Simulation summary

OTeTh (space group P4/nmm) / HSE06+D3 / mean phonon thermal conductivity κph at 300 K for isotopically pure material (Boltzmann transport, HSE06) 9.04 W/m·K